Simulation summary

r2SCAN run on PdAuAg6 (P-6m2) finished: density of states within about 0.4 eV of the Fermi level = 0.270 states/eV per atom
HSE06 run on Fe4CoGa2 (R-3m), Zn substituting for Fe (next to 3 Co, 7 Fe and 4 Ga), 1 in 16 (remark: doubtful: it includes the strain energy of another functional's geometry) finished: substitution energy = 0.01 eV
vdW-DF-cx run on La-Pt-Cd compound La3Pt4Cd4 (Immm) finished: theoretical band gap = 0.00 eV
r²SCAN+rVV10 run on As1 S2 Si1 Y4 (P2/m), Sn_Si, 1 in every 4 substituted finished: density of states within about 0.4 eV of the Fermi level = 0.223 states/eV per atom
r²SCAN+rVV10 run on L12 Pt3Sn finished: density of states within about 0.4 eV of the Fermi level = 0.323 states/eV per atom
HISS run on D019 MoCo3, Nb_Mo, 1 in every 6 substituted finished: density of states within about 0.4 eV of the Fermi level = 0.410 states/eV per atom, spin polarisation near the Fermi level = 9.16 %, net spin moment of the cell = 35.25 μB, largest spin moment on one atom = 1.971 μB
r2SCAN run on Ag2S (silver sulfide) (Cmcm), Cu_Ag (6-fold site), 1 in every 16 substituted finished: substitution energy = -0.05 eV
r2SCAN run on I1 K2 O6 Y1 (Fm-3m), (110)-oriented surface, thickness t = 11.6 Å finished: ionization energy = 5.75 eV